crystal  space group  functional  result
monoclinic aluminum metaborate (AlB<sub>3</sub>O<sub>6</sub>)  No. 15  DFT-PBE  density 2.06 g/cm^3; energy relative to competing phases 19 meV atom⁻¹; atomization energy per atom 6.61 eV atom⁻¹
Bi2PtI2  I4/m  r2SCAN+rVV10  density 7.56 g/cm^3; energy relative to competing phases 275 meV atom⁻¹; atomization energy per atom 2.95 eV atom⁻¹; DOS at E<sub>F</sub> 0.26 per eV per atom